DFT results

formula; case; functional; remark; result
aqueous conversion of [MoO(C6H4O2)(C6H5O2)2] (distorted octahedral, singlet, ligand bound by 4 phenolic O and 1 phenolic OH, protonated at coordinated phenolic O and phenolic O) to [MoO2(C6H5O2)2(C6H6O2)] (octahedral, singlet, ligand bound by 2 phenolic O and 2 phenolic OH, protonated at coordinated phenolic O ×2 and phenolic O ×2); "balanced by liquid water; ligand, in any protonation state: catecholate"; r2SCAN-D4/SMD//B3LYP-D4 with no outer waters; not checked against measurements; standard Gibbs energy change at 25 °C 42.8 kJ/mol
fluorinated monoclinic HfO2(-111) surface (18.3 F/nm²); "surface Hf atom (bonded to 4 F and O, and to 2 N of the adsorbate; 0.3 Å above the adsorbate-free surface's top heavy atom) beside intact adsorbed Sn(NMe2)4, coverage = 0.76/nm2"; r2SCAN on r2SCAN+rVV10 geometries; "the surface is metastable, as it has a lower form; a bond of the surface opens; less sure, as electrons probably drifted into a level that the hole pulls down"; Bader charge of Hf (with the core hole, counting its charge) 2.78 e
Ge(110), with one H on each top Ge atom; etch step (*Ge)(*GeH)2GeCl + Cl(g) → (*GeH)2GeCl2 + *Ge• (Cl• breaking the Ge-Ge back bond), 1.36 nm² cell; r2SCAN+rVV10; -; length of the new Ge-Cl bond in the product 2.18 Å
gas-phase dissociation Sb(SiMe3)Cl2⁺ → SbCl2⁺ + SiMe3; -; ωB97M-V//ωB97X-D3(BJ); not checked against measurements; dissociation energy at 0 K 2.89 eV